Computed values

Within LDA, Cd2SSe (P-4m2) is found to have a formation energy per atom of -0.60 eV atom⁻¹.
Within rVV10, Sn3SSe5 (R3) (+1.2% shear strain between [1-100] and [11-20]) is found to have a lowest ω_opt(Γ) (< 0 if imaginary) of 54.76 cm⁻¹.
Ru5Nb (Cmmm) (on the lattice of NbNi5) was studied in GGA-PBEsol, where its electronic density of states near the Fermi level (within about 0.2 eV) equals 0.789 states/eV per atom.
Within HSE06, W2NiCoAs4 (P-3m1) is found to have a volume of 14.8 Å^3/atom.